Calculated properties

hydrogen outdiffusion at the ruthenium (10-11) surface, 1.5 × 10¹⁴ H atoms/cm², migration from the most favorable site 2.15–4.3 Å deep to the most favorable one no deeper than 2.15 Å by BEEF-vdW on rescaled rev-vdW-DF2 geometries (remark: the same calculation in rev-vdW-DF2 missed its lab check) -> overall activation energy (no ZPE) 0.49 eV
inward diffusion of B at the Al-terminated θ-CuAl2(001) surface, 1.4 B atoms/nm², from its most stable site up to 2.15 Å deep to that 2.15 to 5 Å deep by RPBE on rescaled rev-vdW-DF2 geometries (remark: not checked against measurements) -> overall activation energy (no ZPE) 0.33 eV